CdGeSr (space group Pnma, No. 62) by r2SCAN meta-GGA -> absorption cross section per unit volume of a small sphere in water from 400 to 700 nm 10 μm²/μm³, absorption cross section per unit volume of a small sphere in water from 700 to 1350 nm 2.2 μm²/μm³
K$_{3}$O$_{6}$PmSm$_{2}$ (space group C2/m, No. 12) by r2SCAN meta-GGA -> electron occupation of the 3p subshell per potassium atom 6.0, centre of gravity of the occupied K 3p states with respect to the top of the valence band -12.18 eV, electron occupation of the 5d subshell per promethium atom 1.3, centre of gravity of the occupied Pm 5d states with respect to the top of the valence band -1.49 eV, electron occupation of the 5d subshell per samarium atom 1.3, centre of gravity of the occupied Sm 5d states with respect to the top of the valence band -1.48 eV
LaY$_{3}$ (space group P$\bar{6}$m2, No. 187) by r2SCAN meta-GGA -> absorption cross section per unit volume of a small sphere in water from 400 to 700 nm 18 μm²/μm³, absorption cross section per unit volume of a small sphere in water from 700 to 1350 nm 4.7 μm²/μm³
InIr$_{4}$La$_{2}$Sb$_{3}$ (space group P$\bar{4}$m2, No. 115) by r2SCAN meta-GGA -> electron occupation of the 5s subshell per indium atom 1.1, occupied In 5s band center relative to the Fermi level -6.32 eV, electron occupation of the 5p subshell per indium atom 2.1, occupied In 5p band center relative to the Fermi level -3.61 eV, electron occupation of the 5s subshell per antimony atom 1.5, occupied Sb 5s band center relative to the Fermi level -10.65 eV